First-principles data

LDA run on Pb3ZrTi2O9 in Cm, N incorporated on the O sublattice (site 3 of 6), 1-in-18 replacement finished: unit-cell edge length a = 9.982 Å, unit-cell parameter b = 5.515 Å, unit-cell parameter c = 6.936 Å, mean distance between the dopant and its 2 nearest neighbours = 2.119 Å, relative change in mean atomic volume = 0.197 %
GGA-PBE run on Li2PtH4 in I4/mmm finished: ΔE_f = -0.42 eV atom⁻¹
HSEsol run on MnPtSeS3, sheet (remark: doubtful) finished: E_vac − E_CBM = 5.62 eV
GGA-PBEsol run on nickel disilicide in Fm-3m, (311) slab, 8.1-Å-thick slab finished: surface energy γ = 1.56 J/m²
LDA run on Sc2In in P63/mmc, (10-10) slab, 17.3-Å-thick slab finished: work function φ = 3.50 eV
LDA run on BiSb3Se2Te4 in Cm, (010) slab, 8.4-Å-thick slab (remark: doubtful: it includes the strain energy of another functional's geometry) finished: surface energy γ = 0.42 J/m²
LDA run on actinium dihydride in Fm-3m, (111) slab, 16.9-Å-thick slab (remark: doubtful: it includes the strain energy of another functional's geometry) finished: surface energy γ = 0.73 J/m²
GGA-PBEsol run on ordered Ge0.25Si0.75O2 in Immm, Al incorporated on the Si sublattice (site 1 of 2), 1-in-9 replacement finished: energy of substitution = 0.95 eV